First-principles data

| Formula | Symmetry | Case | Method | Remark | Result |
|---|---|---|---|---|---|
| HfO2/SiO2 on Si(001) (model 2) | - | Si atom (bonded to 4 O at 1.59 to 1.64 Å; 2.0 Å into the amorphous SiO2 from the SiO2/HfO2 interface nearest the channel's upper face) in a stack | hybrid DFT (HSE06) | one small model of the interface | ground-state intrinsic atomic orbital (IAO) charge on the silicon atom 1.84 e |
| the gas-phase reaction Al(NEtMe)3 → AlH(NEtMe)2 + MeN=CHMe | - | - | ωB97M-V//PBE0-D3(BJ) | not checked against measurements | enthalpy of activation at 298 K (one step) 153.5 kJ/mol; Δ‡G (one step, 298 K, 1 bar) 156 kJ/mol; Δ‡G (one step, 500 K, 1 bar) 158 kJ/mol; Δ‡G (one step, 700 K, 1 bar) 159 kJ/mol |
| the gas-phase dissociation SiF3(OtBu) → SiF2(OtBu) + F | - | - | r2SCAN-D4//ωB97X-D3(BJ) | not checked against measurements | bond dissociation energy D_0 6.88 eV |
| NiSi | Pnma | (011) surface, outer planes as cut: Ni2/Ni2/Si2/Si2 at depths of 0.0/0.4/1.1/2.1 Å, axes: 5.2 × 3.4 × 5.6 Å | optB88-vdW//rev-vdW-DF2 | not checked against measurements | E_surf (at mid-range chemical potentials) 2.59 J m-2 |
| gas-phase dissociative ionization e⁻ + RhCp(C2H4)(CO) → RhCp(C2H4) + CO⁺ + 2 e⁻ | - | - | PBE0-D3(BJ)//ωB97X-D3(BJ) | not checked against measurements | thermochemical onset at 0 K 16.21 eV |
| indium phosphide InP | F-43m, cubic | P-site In at a perfect 60° dislocation with P core, Burgers vector 1/2⟨110⟩, line along ⟨110⟩, glide plane (111), core structure: glide set, with a 5/7 ring and a single period, one defect per 16.7 Å of line | HSE06 on r2SCAN geometries | the same calculation in r2SCAN missed its lab check in Si | dislocation binding energy of the defect with charge 0, positive if attractive 2.42 eV |
| (0001)-oriented WZ AlN between two shorted SrIrO3(001) electrodes terminated by SrO planes | - | cubic-phase perovskite SrIrO3 strained onto a film of 8 cation planes, atomically abrupt contacts, single-domain state | r2SCAN+rVV10 | not checked against measurements; an electrode reconstructed; carriers spilled into the film in r2SCAN+rVV10, so barriers and fields reflect a pinned band edge, not the interface | internal electric field along the film normal (positive along the polarization) -17.6 MV/cm |
| bare Cu(100) | - | ordered monolayer of the thiol C4H10S (R-SH → RS* + ½ H2, R = butyl), 5.26 molecules per nm², 2 per cell | BEEF-vdW on rev-vdW-DF2 geometries | not checked against measurements; without the metal adatoms that real thiolates bind | ΔE_rxn per molecule (vs uncoated surface + gas, negative if favourable) -1.17 eV |
| 4H-SiC | - | N at an interstitial site paired with O at an interstitial site (N_{i}–O_{i}), 4H polytype, charge -1, on the C site with 4 Si at 1.88 to 1.90 Å, atom: N with 1 C at 1.42 Å and 2 Si at 1.68 to 1.74 Å, part of the defect | DFT (r2SCAN) | - | net Bader charge on N in the ground state -1.93 e |
| atomic O adsorbed on β-Si3N4(0001) with 6.0 Cl and 6.0 NH per nm² | - | coverage 0.67 per nm², reacted: OCl (with Cl from the surface, on Si) | ωB97M-V//r2SCAN+rVV10 | not checked against measurements; other products may be lower | reactive chemisorption energy, gas-phase reference (negative = exothermic) -2.73 eV |
| the gas-phase dissociation RhMe(CO)3 → RhMe(CO)2 + CO | - | - | PBE0-D3(BJ)//ωB97X-D3(BJ) | not checked against measurements | bond dissociation energy D_0 1.55 eV |
| monoclinic (P21/c) Hf0.5Zr0.5O2 with Ge on 6.25% of the cation sites | - | clamped to the polar phase's (001) plane at -3% biaxial strain, in its own lowest orientation, one quasi-random Hf15Zr15Ge2O64 cell | DFT (r2SCAN) | not checked against measurements | film energy relative to the polar orthorhombic phase (Pca2_1) film -55.5 meV per formula unit |
| B at an interstitial site of the (101)[010] STGB in θ-CuAl2 | - | solute coverage 1.08 atoms/nm² | DFT (r2SCAN) | a lower structure of the clean boundary exists | minimum B-Al distance 2.14 Å; minimum B-Cu distance 2.22 Å; Δδn (normal expansion, relative to clean GB) 0.05 Å |
| Pt-alloyed W(110), with a top-layer Pt fraction of 0.25 | - | - | RPBE | the added element's arrangement is assumed | E_vac − EF 4.64 eV |
| gaseous RuI(CO)3 | - | name: tricarbonyliodoruthenium | PBE0-D3(BJ)//ωB97X-D3(BJ) | not checked against measurements; probably a little low, as the bonds to iodine come out too short | EA_vert 2.52 eV; vertical detachment energy of the anion 3.53 eV |
| bimolecular gas-phase exchange TaF5 + Al(C2H5)3 → Ta(C2H5)F4 + Al(C2H5)2F | - | - | ωB97M-V//ωB97X-D3(BJ) | not checked against measurements | reaction enthalpy ΔHr (298 K) -43.1 kJ/mol; ΔG_rxn (100 °C, 1 bar) -51.1 kJ/mol; ΔG_rxn (200 °C, 1 bar) -53.4 kJ/mol; ΔG_rxn (300 °C, 1 bar) -55.8 kJ/mol; ΔG_rxn (400 °C, 1 bar) -58.2 kJ/mol |